formula & space group & case & theory & calculated band gap [eV] \\
\hline
Cd$_2$HgMgS$_4$ & Pmm2, no. 25 & - & evGW0@r2SCAN & 2.12 \\
HgAuBi$_2$As$_2$ & Pm, no. 6 & - & HSE06 & 0.00 \\
MgTl$_2$SiS$_4$ & I$\bar{4}$2m, no. 121 & - & r²SCAN & 1.19 \\
NiCoSe2 & R-3m & - & HSE06 & 0.00 \\
Sr6S5Se & C2/m & - & HSE06 & 3.37 \\
Ru$_2$AuAl$_3$ & P4/mmm, no. 123 & lattice fixed to that of Ru$_2$CuAl$_3$ & PBEsol & 0.00 \\
Ga$_2$Se$_2$S & Cm, no. 8 & - & HSE06+D3(BJ) & 1.90 \\
Ti$_6$Al$_3$C$_2$N & Cm, no. 8 & biaxially strained by +2.4% in the (010) plane & r²SCAN & 0.00 \\